First-principles data

OH-terminated amorphous InGaZnO4 (6.9 OH nm⁻²), O atom (bonded to O and Ga of the surface) of adsorbed atomic O, θ = 0.86 nm⁻² / r2SCAN ΔSCF on r2SCAN+rVV10 geometries (remark: not checked against measurements; one small patch, and a learned potential made the glass; the surface is metastable, as it has a lower form; a bond of the surface opens) / initial-state O 1s chemical shift referenced to O bonded to 2 H atoms in the free H2O molecule 0.15 eV